Simulation summary

Within r²SCAN, Ca2Pd6As2P3 (I4/mmm) is found to have an imaginary part of the dielectric constant due to interband transitions at 3 eV of 7.1 and an imaginary part of the dielectric constant due to interband transitions at 5 eV of 6.2.
Li4AgGaAl2 (No. 115) was studied in r²SCAN, where its silver 4d occupation number per atom equals 9.8, its E_F-referenced center of mass of the occupied Ag 4d partial DOS equals -5.40 eV, its gallium 4s occupation number per atom equals 1.1, its E_F-referenced center of mass of the occupied Ga 4s partial DOS equals -6.67 eV, its gallium 4p occupation number per atom equals 2.8 and its E_F-referenced center of mass of the occupied Ga 4p partial DOS equals -2.75 eV.
Within HSE06, Ce2SbO2 (I4/mmm) is found to have a calculated E_gap of 0.00 eV.
Within r²SCAN, ScCu6Al6 (Immm) is found to have an elastic stiffness C44 of 71.8 GPa, an elastic stiffness C55 of 85.1 GPa and an elastic stiffness C66 of 78.0 GPa.